First-principles data

vdW-DF-cx gives the (101̄0) surface of trigonal Pb₆STe₅ (P3̄m1) (slab thickness = 3.9 Å) a computed electronic band gap of 0.4 eV.
r2SCAN meta-GGA predicts that the (010) surface of monoclinic intermetallic VMo₂ (P2₁/m) (slab thickness = 10.9 Å) has a computed electronic band gap of 0.0 eV.
DFT-LDA predicts that monoclinic ordered Ti₂Ru₃BiSb₀.₅As₀.₅ (Cm) has a computed electronic band gap of 0.2 eV.
rVV10 predicts that monoclinic Cu₂Sb₂S₅ (C2/m) has a computed electronic band gap of 0.0 eV.
WC predicts that the (0001) surface of rhombohedral intermetallic Pd₃Zn₂Al₂ (R3̄m) (slab thickness = 6.8 Å) has a computed electronic band gap of 0.0 eV.
HSEsol gives monoclinic Cu₃AgCd₂Si₂Te₈ (C2) a computed electronic band gap of 1.1 eV.
HSE06+D3 gives triclinic ZrS₂I₂ (P1̄) a computed electronic band gap of 2.1 eV.
Experiment gives bulk Sc2Se3 (Fddd) a band gap of 2.13 eV. HSE06 hybrid DFT predicts that the (010) surface of monoclinic scandium selenide (Sc₂Se₃) (P2₁/m) (slab thickness = 3.8 Å) has a computed electronic band gap of 2.8 eV.